Fe3Ti2O8 (space group C2/m)
functional: r²SCAN
computed smallest direct gap: 0.62 eV

Cs2LiBi (space group Cmcm)
functional: HSEsol
computed smallest direct gap: 1.11 eV
density: 4.56 g/cm^3
decomposition energy (negative if stable): 2 meV/atom

PbMoTeO$_{6}$ (space group P$\bar{4}$2$_{1}$m)
functional: HSE
computed smallest direct gap: 3.62 eV
computed E$_{gap}$ with SO coupling: 3.28 eV

Zr$_{4}$Se$_{9}$S$_{3}$ (space group Pm)
functional: HSE
computed smallest direct gap: 1.36 eV